DSH gives C2H3AgClN [P21/m] (under 4.5 GPa pressure) a computed band gap of 5.57 eV.
PET-OMAD-S (machine-learned potential) gives ordered Cd0.25Hg0.75Te [Pmn21] a formation energy of -0.19 eV per atom.
PET-OMAD-S (machine-learned potential) gives Ge2Si4Ti3 [C2] a lowest optical phonon at the zone centre (negative if imaginary) of 95.31 cm⁻¹.
r2SCAN meta-GGA predicts that C3Ge2Sn3 [Pm] (ε_[100] = +1.5%, uniaxial) has a lattice constant a of 5.409 Å, a lattice constant b of 3.659 Å, a lattice constant c of 7.281 Å, a density of 6.193 g/cm³, a mean distance to the nearest neighbour of 1.974 Å and a shortest distance from C to its first shell of neighbours of 1.539 Å.